With DFT-PBEsol, we obtain for TiNbAl6 (P4/mmm) a bulk modulus of 122 GPa.
Calculations on cubic CoInO3 (Pm-3m, no. 221) with SevenNet-l3i5 (machine-learned potential) yield a bulk modulus of 259 GPa.
With rigid-ion Morse (force field), we obtain for GeZr2O6 (C222) a bulk modulus of 86 GPa.
With DFT-PBE, we obtain for tetragonal NiTiSi2 (P4/mmm, no. 123) a bulk modulus of 155 GPa.
When ZrN (Fm-3m) is measured, the bulk modulus is 249 GPa (cubic rocksalt). With DFT-PBEsol, we obtain for rock-salt ZrN (Fm-3m) a bulk modulus of 270 GPa.
With SevenNet-0+D3(BJ) (machine-learned potential), we obtain for CdSc2O4 (Fd-3m) a bulk modulus of 140 GPa.
Calculations on orthorhombic Ni3Co3Mo2 (Pmmm, no. 47) with PET-OMat-S (machine-learned potential) yield a bulk modulus of 232 GPa.
Calculations on tetragonal Mg3SSe2 (I-4m2, no. 119) with revPBE+D3(BJ) yield a bulk modulus of 52 GPa.
Calculations on trigonal ZnCdBeSe3 (P3m1, no. 156) with MACE-MPA-0 (machine-learned potential) yield a bulk modulus of 56 GPa.
Calculations on ScAlAs2 (P4/mmm) with PET-OMat-S (machine-learned potential) yield a bulk modulus of 80 GPa.
In the lab, Li (Im-3m) shows a bulk modulus of 11.6 GPa (bcc, 298 K). With PBEsol+D3(BJ), we obtain for cubic Li (Im-3m, no. 229) a bulk modulus of 16 GPa.
With DFT-PBEsol, we obtain for tetragonal HfSF2 (P4/mmm, no. 123) a bulk modulus of 101 GPa.
Calculations on orthorhombic Al2TeO6 (Cmmm, no. 65) with MACE-MPA-0+D3(BJ) (machine-learned potential) yield a bulk modulus of 204 GPa.
Calculations on tetragonal ScSr2AsO6 (P4/mmm, no. 123) with PET-OMAD-S (machine-learned potential) yield a bulk modulus of 143 GPa.
With PET-OMat-S (machine-learned potential), we obtain for BeCd2MgSe4 (Pmm2) a bulk modulus of 49 GPa.
With DFT-PBE, we obtain for tetragonal TiZrSr2O6 (P4/mmm, no. 123) a bulk modulus of 158 GPa.
Calculations on monoclinic NiRuSi2 (P21, no. 4) with DFT-PBE yield a bulk modulus of 210 GPa.
Calculations on B2 TiRu (Pm-3m, no. 221) with MACE-MPA-0 (machine-learned potential) yield a bulk modulus of 232 GPa.
Calculations on InB4N4P (R3m) with PET-OMat-S (machine-learned potential) yield a bulk modulus of 205 GPa.
Experimentally, unstrained SnTe (cubic, Fm-3m) has a bulk modulus of 43.5 GPa (300 K). With DFT (LDA), we obtain for SnTe (Fm-3m) (on the lattice of GeTe) a bulk modulus of 98 GPa.
Calculations on tetragonal ordered Nb0.5Ta0.5C (P4/mmm, no. 123) with DFT-PBE yield a bulk modulus of 314 GPa.
Calculations on MgGeN2 (R-3m) with WC yield a bulk modulus of 183 GPa.
With DFT-PBEsol, we obtain for cubic AgLi3 (Fm-3m, no. 225) a bulk modulus of 28 GPa.
Calculations on orthorhombic ordered GaAs0.75Sb0.25 (Amm2, no. 38) with GFN1-xTB (tight binding) yield a bulk modulus of 56 GPa.
Calculations on monoclinic MoWGeSi3 (Cm, no. 8) with PET-MAD-S 1.6 (machine-learned potential) yield a bulk modulus of 188 GPa.
With DFT-PBEsol, we obtain for orthorhombic ordered Sc0.75Ga0.25N (Pmmm, no. 47) a bulk modulus of 213 GPa.
With MACE-MPA-0 (machine-learned potential), we obtain for rhombohedral BiNbNa2O6 (R3, no. 146) a bulk modulus of 67 GPa.
With DFT-PBEsol, we obtain for trigonal MnMgO2 (P3m1, no. 156) (remark: not the ground state) a bulk modulus of 124 GPa.
Calculations on tetragonal Pb2LaNaO6 (P4/mmm, no. 123) with DFT-PBEsol yield a bulk modulus of 119 GPa.
Calculations on InGa3N3As (Cm) with DFT (LDA) yield a bulk modulus of 130 GPa.
With PET-MAD-S 1.6 (machine-learned potential), we obtain for tetragonal NbTa2HfC4 (I4/mmm, no. 139) a bulk modulus of 257 GPa.
Calculations on tetragonal NbTaLi2O6 (P4/m, no. 83) with SevenNet-l3i5 (machine-learned potential) yield a bulk modulus of 143 GPa.